Calculated properties

| crystal | symmetry | theory | phonon thermal conductivity at T = 300 K (Slack model) [W/mK] |
|---|---|---|---|
| Mg2AsN3 | Cmc21 | Slack's formula on r²SCAN's elastic constants | 13.7 |
| tetragonal Ni$_{34}$Zr$_{3}$O$_{40}$ | I4/mmm | Slack's formula on r²SCAN+U's elastic constants | 3.59 |
| orthorhombic Sm$_{2}$SiO$_{4}$Se | Pbcm | Slack's formula on r²SCAN's elastic constants | 4.3 |